Calculated properties

We ran r2SCAN ΔSCF on r2SCAN+rVV10 geometries on a surface Cu atom (bonded to 8 Cu, and to O of the adsorbate; 0.1 Å above the adsorbate-free surface's top heavy atom; one of 4 alike) beside intact adsorbed O2 on adsorbate-free Cu (100) facet (coverage 0.99 per nm²) and found that its Cu 2p3/2 binding energy (referenced to the Fermi level, calibrated to one measured line) is 932.30 eV, its ΔEB(Cu 2p3/2) relative to the substrate line is -0.50 eV, its ΔBE_initial(Cu 2p3/2) vs. substrate peak is -0.46 eV and its Cu 2p3/2 core-level shift from the substrate line (final-state part only) is -0.04 eV.